First-principles data

GaSc2InN4 [P1] by DFT (PBE) (remark: doubtful: the cell and its end members may not have kept one structure) => ΔH_mix relative to GaIn3N4 (Cm) and GaSc3N4 (Cm) 37.62 meV atom⁻¹